Calculated properties

In experiments on Ta2C (P-3m1), the formation enthalpy is -51 kcal/mol (298 K).
Q: What does PBEsol give for α-Ta2C (space group P-3m1, #164)?
A: The E_f is -0.67 eV/atom.